DFT results

Ga2Al2As2PSb in P2, #3 by PET-OMAD-S (machine-learned potential) -> longitudinal speed of sound in a polycrystal 5.045 km/s, transverse speed of sound in a polycrystal 2.859 km/s, elastic Debye temperature 330.2 K
full-Heusler NbFe2Ga in Fm-3m by DFT (PBEsol) -> longitudinal speed of sound in a polycrystal 6.619 km/s, transverse speed of sound in a polycrystal 3.666 km/s, elastic Debye temperature 524.4 K